First-principles data

[DFT (PBEsol)] α-Co, substitutional Cd impurity: local magnetic moment on the solute atom = 0.0 Bohr magnetons, ΔM_tot (defective minus pristine cell) = -2.5 Bohr magnetons